crystal	symmetry	method	remark	directionally averaged hole effective mass (harmonic mean) [m_e]
InSnF5 (indium tin fluoride)	Immm	r2SCAN+SOC	doubtful	1.936